First-principles data

When the (110) surface of Mg4GaSn5 in P4/mmm (7.1 Å film) is calculated with r2SCAN, the surface energy is 0.48 J/m2.
When the Mg3LaY2Ir3(010) surface in Amm2 (12.5 Å thin film) is calculated with mBEEF (remark: doubtful: it includes the strain energy of another functional's geometry), the surface energy is 1.28 J/m2.